Simulation summary

crystal & functional & remark & result \\
\hline
isolated Fe atom on substrate-free 1T-PtS$_2$ single layer with a cross-layer S vacancy pair on nearest-neighbour top and bottom sites & r2SCAN+rVV10 & not checked against measurements; the empty opening is metastable; leaving the opening costs more & ΔE‡ for passage through the sheet, relative to the landing site 0.89 eV \\
lone zinc atom on a free-standing one-layer 1T-SnS$_2$ membrane with one missing S atom in the top face & RPBE on r2SCAN+rVV10 geometries & not checked against measurements; may not be converged; a trap on the path costs more to leave; from below, a trap on the path costs more to leave & ΔE‡ for downward passage through the sheet, relative to the landing site on the upper face 0.55 eV; through-layer migration barrier for an atom landing on the lower face, relative to its landing site 0.90 eV \\
one Mo atom on free-standing pristine monolayer h-BN & RPBE on r2SCAN+rVV10 geometries & not checked against measurements; assumes that the spin changes freely & ΔE‡ for passage through the sheet, relative to the landing site 4.94 eV \\
one O atom on free-standing monolayer 1H-MoS2 with O in place of one S of the upper face & HSE06-D3(BJ) on r2SCAN+rVV10 geometries & r2SCAN+rVV10 missed the one such barrier measured; bonds of the sheet break open; the atom probably desorbs more easily than it passes; changing places with one of the sheet's atoms may be far easier; partly strain, at r2SCAN+rVV10's lattice constant & barrier to pass through the sheet from where it lands (from above) 3.95 eV; barrier to pass through the sheet from where it lands (from below) 3.99 eV \\
single Ag atom on free-standing ML 1H-MoSe$_2$ with a pair of nearest-neighbour vacant Se columns & r2SCAN+rVV10 & not checked against measurements; leaving the opening costs more & ΔE‡ for passage through the sheet, relative to the landing site 1.07 eV; permeation barrier across the sheet, referenced to the lowest-energy site 1.25 eV \\
Bi (single atom) / free-standing 1L h-BN with tetravacancy (1 N + 3 adjacent atoms missing) & r2SCAN+rVV10 & not checked against measurements; leaving the opening costs more & ΔE‡ for passage through the sheet, relative to the landing site 0.16 eV \\
one W atom on free-standing monolayer 1H-WSe2 with a vacancy of one W and three of its Se neighbours (cut from the upper face) & HSE06+rVV10 on r2SCAN+rVV10 geometries & not checked against measurements; a trap on the path costs more to leave; from below, a trap on the path costs more to leave; leaving the opening costs more & ΔE‡ for downward passage through the sheet, relative to the landing site on the upper face 1.02 eV; through-layer migration barrier for an atom landing on the lower face, relative to its landing site 0.19 eV \\
single Ru atom on free-standing graphene with a three-atom vacancy & rev-vdW-DF2 on r2SCAN+rVV10 geometries & not checked against measurements; leaving the opening costs more & ΔE‡ for passage through the sheet, relative to the landing site 0.51 eV \\
one tantalum atom on a suspended hexagonal BN single layer with one boron monovacancy & RPBE on r2SCAN+rVV10 geometries & not checked against measurements; assumes that the spin changes freely; leaving the opening costs more & ΔE‡ for passage through the sheet, relative to the landing site 1.47 eV \\
one Ni atom on free-standing pristine monolayer h-BN, at 6% biaxial tension & r2SCAN+rVV10 & not checked against measurements & ΔE‡ for passage through the sheet, relative to the landing site 1.92 eV \\
single Hf adatom on a free-standing pristine 1H-TaS$_2$ monolayer & rev-vdW-DF2 & not checked against measurements & ΔE‡ for passage through the sheet, relative to the landing site 3.54 eV \\
single Pb atom on free-standing monolayer 1H-WSe$_2$ with a single W vacancy & HSE06+rVV10 on r2SCAN+rVV10 geometries & not checked against measurements; a trap on the path costs more to leave; from below, a trap on the path costs more to leave; assumes that the spin changes freely; leaving the opening costs more & ΔE‡ for downward passage through the sheet, relative to the landing site on the upper face 1.09 eV; through-layer migration barrier for an atom landing on the lower face, relative to its landing site 1.09 eV \\